Calculated properties

crystal; method; remark; energy difference between substitutional H and the most stable state of H there [eV]; energy of H in the interstitial position above its ground-state configuration there [eV]
H transport along the (11-21)/[1-100] symmetric tilt grain boundary in hexagonal close-packed Ti; RPBE; the same calculation in r2SCAN missed its lab check; 0.76; 0.00